When ordered LaGa0.5Al0.5 (R3m) is calculated with r²SCAN-L, the electronic density of states near the Fermi level (within about 0.2 eV) is 0.675 states/eV per atom and the Fermi-surface average of vF is 3.437 10⁵ m/s. We ran r2SCAN on HfZrAl (Pm) and found that its V/N is 20.7 Å³ per atom. We ran HSE06+D3 on CaClAt (P4/nmm) and found that its highest Γ-point phonon frequency of the simulation cell is 240.9 cm-1. When Ti3InSi2 (P4/mmm) (on the lattice of Ti3InAl2) is calculated with PBEsol, the ρ × λ parallel to the c axis is 31.99 10⁻¹⁶ Ω m². When the potassium indium hydride K2InH5 (P4/mmm) is calculated with PBEsol (remark: without LO-TO splitting), the ω_max(Γ) is 1419 cm-1. When Al4NP2Sb (P-4m2) is calculated with HSE06, the bulk modulus K is 94 GPa. We ran LDA on ordered InBr2.5Cl0.5 (P1) (remark: doubtful) and found that its hole effective mass mh* harmonically averaged over directions is 1.800 mₑ. We ran HSE06 on the cobalt germanide CoGe (Pnma) and found that its electronic density of states near the Fermi level (within about 0.4 eV) is 0.342 states/eV per atom and its highest Γ-point phonon frequency of the simulation cell is 317.1 cm-1. When the rhodium gallium sulfide RhGaS (Pmn2_1) (-1% [010] uniaxial strain) is calculated with PBEsol+DMFT, the largest long-lived d-shell local moment in the paramagnetic state is 0.018 Bohr magnetons and the maximum instantaneous local moment of a d shell is 1.213 Bohr magnetons. When Rb3CdH5 (I4/mcm) (+2.4% biaxial strain in the (001) plane, other dimensions held) is calculated with HSE06, the theoretical direct band gap is 4.239 eV. When Sr2SbSnP (P2_1/m) is calculated with PBEsol (remark: without LO-TO splitting), the ω_max(Γ) is 288 cm-1. When HgZn4SeTe4 (Cm) is calculated with HSE06 (remark: without LO-TO splitting), the ω_max(Γ) is 204 cm-1. We ran LDA on HfS2Cl2 (P-1) (remark: doubtful) and found that its hole effective mass mh* harmonically averaged over directions is 2.263 mₑ. We ran LDA on Sn6Si3Ge (R3m) (+0.5% uniaxial strain along [11-20]) and found that its V/N is 27.5 Å³ per atom. We ran MACE-MPA-0 (machine-learned potential) on Nb10ReNi (I4/mmm) (remark: without LO-TO splitting) and found that its ω_max(Γ) is 231 cm-1. When SrLiAs (P63/mmc) is calculated with r²SCAN+rVV10, the formation energy from the elements is -1.22 eV atom⁻¹.